DFT results

SrMgSi2 (Pnma) / DFT (r2SCAN) (remark: without LO-TO splitting) / highest Γ-point phonon frequency 434 1/cm